At the transition-state theory on r2SCAN+rVV10 level, the reaction O-H* + Ru(C6H6)(chd) → O-Ru(C6H6)(chd·H)* (Ru(C6H6)(chd) = (benzene)(1,3-cyclohexadiene)ruthenium) at a full inhibitor layer of acetic acid (bound by AcOH + OH* → C2H3O2* + H2O; 0.7 per nm²) on methylated amorphous SiO2 (a model of SiOCH), with 2.8 Si-CH3 and 1.4 OH per nm² (1.45 nm² cell, gas at 10 Pa) (remark: not checked against measurements; a spectator ligand has slipped on or left its metal; from a constrained structure, not a true saddle; one patch of a glass that a learned potential made; the product can fall back, so it assumes a further step that takes 1 s; the slab may have a lower form; with estimated vibrations) shows a lg(r_net / s⁻¹) per site, competing pathways excluded, T = 150 °C of -24.9, a lg(r_net / s⁻¹) per site, competing pathways excluded, T = 250 °C of -23.1 and a lg(r_net / s⁻¹) per site, competing pathways excluded, T = 350 °C of -21.9.
At the transition-state theory on optB88-vdW//r2SCAN+rVV10 level, the reaction RuO4 → RuO4* (in which the surface's Si-N bond parts) at a full inhibitor layer of butanoic acid (bound by nPrCOOH + NH2* → C4H7O2* + NH3; 4.3 per nm²), less one molecule per cell, on amorphous Si3N4, surface groups: 4.3 NH2/nm² + 4.3 NH/nm² (1.16 nm² cell, gas at 10 Pa) (remark: not checked against measurements; from a constrained structure, not a true saddle; its edge-sharing tetrahedra may be unusually reactive; one patch of a glass that a learned potential made; other bonds change too; the final products' energy is unknown; the slab has a lower form; with estimated vibrations) shows a lg(r_net / s⁻¹) per site, competing pathways excluded, T = 150 °C of -48.6, a lg(r_net / s⁻¹) per site, competing pathways excluded, T = 250 °C of -39.2 and a lg(r_net / s⁻¹) per site, competing pathways excluded, T = 350 °C of -32.7.
At the transition-state theory on r2SCAN+rVV10 level, the reaction Ru(EtCp)(dmpd) → C14H19Ru* + H* (by C-H scission; Ru(EtCp)(dmpd) = (2,4-dimethylpentadienyl)(ethylcyclopentadienyl)ruthenium) at a full inhibitor layer of butylphosphonic acid (bound by BuPO3H2 → PC4H10O3* + ½ H2; 5.7 per nm²) on bare Ru(0001) (1.57 nm² cell, gas at 10 Pa) (remark: not checked against measurements; a surface atom is drawn up, over an unknown barrier; from a constrained structure, not a true saddle; the final products' energy is unknown; the reference layer relaxed to a lower form; with estimated vibrations) shows a lg(r_net / s⁻¹) per site, competing pathways excluded, T = 150 °C of -87.6, a lg(r_net / s⁻¹) per site, competing pathways excluded, T = 250 °C of -71.1 and a lg(r_net / s⁻¹) per site, competing pathways excluded, T = 350 °C of -59.8.
At the transition-state theory on optB88-vdW//r2SCAN+rVV10 level, the reaction O-[C2H5]* + MoO2Cl2 → O-MoO2Cl* + [C2H5]Cl at a full inhibitor layer of iodoethane (bound by EtI + H* → C2H5* + HI; 4.5 per nm²) on amorphous Al2O3 with 7.2 OH per nm² (1.11 nm² cell, gas at 10 Pa) (remark: not checked against measurements; from a constrained structure, not a true saddle; one patch of a glass that a learned potential made; the slab has a lower form; with estimated vibrations) shows a lg(r_net / s⁻¹) per site, competing pathways excluded, T = 250 °C of -5.1, a lg(r_net / s⁻¹) per site, competing pathways excluded, T = 400 °C of -4.2 and a lg(r_net / s⁻¹) per site, competing pathways excluded, T = 550 °C of -3.6.
According to transition-state theory on ωB97M-V//r2SCAN+rVV10, the reaction [CH3O3S]* + Hf(NMe2)4 → NMe2* + [CH3O3S]Hf(NMe2)3* (Hf(NMe2)4 = tetrakis(dimethylamido)hafnium) at a full inhibitor layer of methanesulfonic acid (bound by MeSO3H + OH* → CH3SO3* + H2O; 4.2 per nm²), less one molecule per cell, on a-HfO2 (6.7 OH/nm²) (1.19 nm² cell, gas at 10 Pa) (remark: not checked against measurements; from a constrained structure, not a true saddle; in the adsorbed product the ligand only bridges to the surface; one patch of a glass that a learned potential made; the product can fall back, so it assumes a further step that takes 1 s; the reference layer relaxed to a lower form; with estimated vibrations) has a lg(r_net / s⁻¹) per site, competing pathways excluded, T = 150 °C of -11.8, a lg(r_net / s⁻¹) per site, competing pathways excluded, T = 250 °C of -13.5 and a lg(r_net / s⁻¹) per site, competing pathways excluded, T = 350 °C of -14.7.
According to transition-state theory on rev-vdW-DF2//r2SCAN+rVV10, the reaction Mo(NtBu)2(NMe2)2 → Mo(NtBu)2(NMe2)* + NMe2* (Mo(NtBu)2(NMe2)2 = bis(tert-butylimido)bis(dimethylamido)molybdenum) at a full inhibitor layer of bis(dimethylamino)dimethylsilane (bound by SiMe2(NMe2)2 → SiC4H12N* + C2H6N*; 1.3 per nm²) on bare W(110) slab (1.48 nm² cell, gas at 10 Pa) (remark: not checked against measurements; a product has no bond to the surface, and might desorb; the inhibitors move aside, over an unknown barrier; with estimated vibrations) has a lg(r_net / s⁻¹) per site, competing pathways excluded, T = 150 °C of -39.4, a lg(r_net / s⁻¹) per site, competing pathways excluded, T = 250 °C of -33.1 and a lg(r_net / s⁻¹) per site, competing pathways excluded, T = 350 °C of -28.8.
According to transition-state theory on optB88-vdW//r2SCAN+rVV10, the reaction [C6H5N]H* + RuO4 → [C6H5N]ORuO2(OH)* at a full inhibitor layer of aniline (bound by aniline → C6H6N* + ½ H2; 5.4 per nm²), less one molecule per cell, on bare Cu(111) slab (1.48 nm² cell, gas at 10 Pa) (remark: not checked against measurements; the adsorbed precursor is ionized, so this holds only at about one per cell; with estimated vibrations) has a lg(r_net / s⁻¹) per site, competing pathways excluded, T = 150 °C of -2.5, a lg(r_net / s⁻¹) per site, competing pathways excluded, T = 250 °C of -1.9 and a lg(r_net / s⁻¹) per site, competing pathways excluded, T = 350 °C of -1.4.
At the transition-state theory on rev-vdW-DF2//r2SCAN+rVV10 level, the reaction [C2H5S]* + Ru(tmm)(CO)3 → [C2H5S]Ru(tmm)(CO)2* + CO (Ru(tmm)(CO)3 = tricarbonyl(trimethylenemethane)ruthenium) at a full inhibitor layer of ethanethiol (bound by EtSH → C2H5S* + ½ H2; 5.0 per nm²) on bare TiN(100) (1.78 nm² cell, gas at 10 Pa) (remark: not checked against measurements; an unconfirmed saddle; its electronic state is in doubt; other bonds change too; with estimated vibrations) shows a lg(r_net / s⁻¹) per site, competing pathways excluded, T = 150 °C of -24.7, a lg(r_net / s⁻¹) per site, competing pathways excluded, T = 250 °C of -20.5 and a lg(r_net / s⁻¹) per site, competing pathways excluded, T = 350 °C of -17.5.